DFT results

## WVSe2Te2 (P3m1)
LAK results
density of states within about 0.2 eV of the Fermi level: 0.149 states/eV per atom
spin polarisation near the Fermi level: 7.93 %
largest spin moment on one atom: 1.142 μB

## TiAg (Pmma)
HSE06 results
density of states within about 0.2 eV of the Fermi level: 0.587 states/eV per atom
spin polarisation near the Fermi level: -7.66 %
largest spin moment on one atom: 1.271 μB

## NbW2S4Te2 (Cm), at 3 GPa
optB88-vdW results
density of states within about 0.2 eV of the Fermi level: 0.422 states/eV per atom

## Ga5N4Sb (R3m)
r2SCAN results
remark: doubtful
density of states within about 0.2 eV of the Fermi level: 0.126 states/eV per atom

## InGa3P2Sb2 (Pm)
PBEsol results
density of states within about 0.2 eV of the Fermi level: 0.053 states/eV per atom

## YRhPtPd (Pmmm)
HSEsol+SOC results
density of states within about 0.2 eV of the Fermi level: 0.796 states/eV per atom
mean Fermi velocity: 4.153 10⁵ m/s

## Fe2Co3Mn (P4mm)
r2SCAN+rVV10 results
density of states within about 0.2 eV of the Fermi level: 0.632 states/eV per atom
spin polarisation near the Fermi level: -53.74 %
largest spin moment on one atom: 3.563 μB

## VZn2 (P6/mmm)
PBEsol+SOC results
remark: not the ground state; doubtful
density of states within about 0.2 eV of the Fermi level: 0.838 states/eV per atom

## MoTa2NbC4 (P4/mmm)
mBEEF results
density of states within about 0.2 eV of the Fermi level: 0.363 states/eV per atom

## LaPtIn3 (I4mm), +2% biaxial strain in (001), no Poisson relaxation
PBEsol results
density of states within about 0.2 eV of the Fermi level: 0.508 states/eV per atom

## Y2Ir2Cd (Immm)
PBEsol results
density of states within about 0.2 eV of the Fermi level: 0.632 states/eV per atom
shear modulus (Hill average): 30.53 GPa
Young's modulus (Hill average): 84.41 GPa
Drude plasma energy (mean over directions): 3.387 eV
resistivity times mean free path, ρλ (mean over directions): 16.42 10⁻¹⁶ Ω m²
Poisson's ratio (Hill average): 0.382

## TiSnPtSe6 (P3m1)
rVV10 results
density of states within about 0.2 eV of the Fermi level: 0.263 states/eV per atom

## BaPdSb (P-6m2)
AM05 results
density of states within about 0.2 eV of the Fermi level: 0.698 states/eV per atom
mean Fermi velocity: 4.210 10⁵ m/s

## NbTa3Si2 (Fmm2)
PBEsol results
density of states within about 0.2 eV of the Fermi level: 0.591 states/eV per atom
shear modulus (Hill average): 114.7 GPa
Young's modulus (Hill average): 293.4 GPa
resistivity times mean free path, ρλ (mean over directions): 18.64 10⁻¹⁶ Ω m²
Poisson's ratio (Hill average): 0.280
longitudinal speed of sound in a polycrystal: 5.571 km/s

## NaCl-type GaTe
r2SCAN results
density of states within about 0.2 eV of the Fermi level: 0.400 states/eV per atom
mean Fermi velocity: 11.29 10⁵ m/s

## Ga4N2PSb (Cm)
HISS+SOC results
density of states within about 0.2 eV of the Fermi level: 0.184 states/eV per atom